First-principles data

We ran r2SCAN ΔSCF on r2SCAN+rVV10 geometries on a surface Ti atom (bonded to 3 N, and to F of the adsorbate; 0.7 Å above the adsorbate-free surface's top heavy atom) beside reacted NF3 (split into F2HN (with H from the slab, with no bond to the surface) and F (on Ti)) on TiN(111), with a full layer of NH in the places of the next N (coverage 1.08 per nm²) (remark: its lab check passed, but had no case like this; an idealized termination; its calibration, in a metal, may not carry over; other products may be lower) and found that its core-level Ti 2p3/2 binding energy (from the Fermi level, calibrated to one measured line) is 455.74 eV.
We ran RPBE ΔSCF on r2SCAN+rVV10 geometries on a surface Ti atom (bonded to 8 Si, and to Br and Ti of the adsorbate; level with the adsorbate-free surface's top heavy atom; one of 2 alike) beside intact adsorbed TiBr4 on bare, unpassivated (001) surface of the C54 polymorph of TiSi<sub>2</sub> (coverage = 0.64/nm2) (remark: its lab check passed, but had no case like this; the thin slab distorts; the surface is metastable, as it has a lower form; partly dissociated, with a bond stretched by over 18%; its calibration, in a metal, may not carry over) and found that its core-level Ti 2p3/2 binding energy (from the Fermi level, calibrated to one measured line) is 453.94 eV.
When an added Ti atom (bonded to 7 O at 1.92 to 2.32 Å; 3.2 Å into the monoclinic HfO2(010) from the electrode's outer plane) at Ti on Hf's site (3.2 Å into the monoclinic HfO2(010) from the electrode's outer plane) in a stack of monoclinic HfO<sub>2</sub>(010) sandwiched between Mo(110) electrodes with 5.6 additional O atoms/nm² is calculated with r2SCAN ΔSCF (remark: atoms' shifts narrowly missed their lab check; one small model of the interface; a final state screened by an electron from the metal, up to 1 eV under the poorly screened one; the oxide's binding energies are probably too high), the core-level Ti 2p3/2 binding energy (from the Fermi level, calibrated to one measured line) is 456.70 eV.
We ran PBEsol ΔSCF on r2SCAN+rVV10 geometries on a surface Ti atom (bonded to 6 O; 1.5 Å below the adsorbate-free surface's top heavy atom; Ti-O 1.83 to 2.18 Å) beside intact adsorbed ZrCl4 on hydroxylated anatase TiO<sub>2</sub>(001) at a terminal OH coverage of 4.7 nm⁻² (coverage = 0.78/nm2) (remark: its lab check passed, but had no case like this; the real surface's full reconstruction is left out; its calibration, in a metal, may not carry over; less sure, as electrons probably drifted into a level that the hole pulls down; less sure for a transition metal in a compound) and found that its core-level Ti 2p3/2 binding energy (from the vacuum level of the adsorbate-free surface, calibrated to one measured line) is 463.01 eV.